ferroelectric LiNbO3 (R3c), -1% uniaxial strain along [11-20] | PBE | strain energy E<sub>s</sub>: 0.520 meV atom⁻¹ | uniaxial stress (+ tensile, − compressive): -1.531 GPa
Ga3AlAsSb3 (R3m) | PBE0 | theoretical smallest valence-to-conduction band gap at the same k-point: 1.453 eV
Al5Ga3N8 (P-4), -2.4% biaxial strain in the (100) plane | PBE | V/N: 10.8 A^3/atom
hexagonal CuBi (P6<sub>3</sub>/mmc) | SevenNet-l3i5 (machine-learned potential) | V/N: 21.8 A^3/atom
tetragonal WMoCuAl<sub>5</sub> (P4/mmm), [110]–[001] shear strain: +0.75% | MACE-MPA-0 (machine-learned potential) | strain energy E<sub>s</sub>: 0.264 meV atom⁻¹ | shearing stress (τ): 0.788 GPa
Pb3TeO6 (Cmcm) | r²SCAN (remark: doubtful) | directionally averaged hole effective mass (harmonic mean): 2.552 m0
trigonal HfSiC<sub>2</sub> (P3m1), uniaxial strain ε = -1% along [0001] | HSE06@PBE | theoretical band gap: 2.06 eV
Nb2WMoSe8 (Imm2), -4.5% biaxial strain in the (010) plane | GFN1-xTB (tight binding) | electronic DOS in a window of about ±0.4 eV centered on the Fermi energy: 0.622 states/eV per atom
ScRuP (P-62m), +2% biaxial strain in the (0001) plane, other dimensions held | PET-OMAD-S (machine-learned potential) | strain energy E<sub>s</sub>: 14.73 meV atom⁻¹ | mean in-plane stress (negative in compression): 7.716 GPa
SnPt2S2Te3Se, sheet, -1.2% uniaxial strain along a shortest lattice vector | vdW-DF-cx | theoretical band gap: 1.14 eV
Cd3ZnSe2Te2 (Cm), -1% uniaxial strain along [001] | r²SCAN | electron band mass: 0.09 m0
tetragonal MgScS<sub>2</sub>I (I-4m2), under biaxial strain of -0.75% in the (001) plane | r²SCAN | ε<sub>⊥</sub> (normal to the (001) plane): 0.776 %